First-principles data

1. tetragonal In2CuAgSe4(101) slab (space group I-42m), half a layer of Ag termination above Se: r2SCAN+rVV10 specific surface energy 0.7 J/m²
2. rhombohedral ordered W0.5Mo0.5F3(0001) slab (space group R-3), half a layer of Mo termination above 3 F: r2SCAN+U specific surface energy 1.1 J/m²
3. orthorhombic BiAuNa2(310) slab (space group Cmcm), Bi termination above Na: r2SCAN+rVV10 specific surface energy 0.5 J/m²
4. orthorhombic La3B2N4(001) slab (space group Immm), La termination above 2 N: r2SCAN specific surface energy 1.3 J/m²